DFT results

formula & space group & functional & result \\
\hline
LaRh2B2 & No. 70 & r2SCAN & crystallographic density Dx 8.06 g/cc; E_compound − E_competing phases -9 meV/atom; cohesive energy Ec 6.20 eV atom⁻¹; electronic density of states at the Fermi level N(EF) 0.38 per eV per atom \\
NbRh3 & Pm-3m & r2SCAN & crystallographic density Dx 11.53 g/cc; E_compound − E_competing phases 7 meV/atom; cohesive energy Ec 6.24 eV atom⁻¹; electronic density of states at the Fermi level N(EF) 0.50 per eV per atom \\
Bi3Te4 & No. 166 & r²SCAN+D4 & crystallographic density Dx 7.75 g/cc; E_compound − E_competing phases 70 meV/atom; electronic density of states at the Fermi level N(EF) 0.47 per eV per atom \\
Sr3Zr4Sn(AsO4)8 & No. 8 & r²SCANh & crystallographic density Dx 4.20 g/cc; E_compound − E_competing phases 47 meV/atom \\
Mg4Hg3Sn & P4/mmm & r2SCAN & crystallographic density Dx 7.96 g/cc; E_compound − E_competing phases 33 meV/atom; cohesive energy Ec 1.62 eV atom⁻¹; electronic density of states at the Fermi level N(EF) 0.32 per eV per atom \\
Er5Sc2Pd2Te2 & No. 44 & r2SCAN & crystallographic density Dx 8.40 g/cc; E_compound − E_competing phases 18 meV/atom; electronic density of states at the Fermi level N(EF) 0.77 per eV per atom \\
Hf7RhPd16Sn8 & No. 225 & r2SCAN & crystallographic density Dx 11.91 g/cc; E_compound − E_competing phases 96 meV/atom; cohesive energy Ec 5.09 eV atom⁻¹; electronic density of states at the Fermi level N(EF) 0.37 per eV per atom \\
Dy3Pt7Ge4 & No. 12 & r2SCAN & crystallographic density Dx 14.39 g/cc; E_compound − E_competing phases 6 meV/atom; electronic density of states at the Fermi level N(EF) 0.39 per eV per atom \\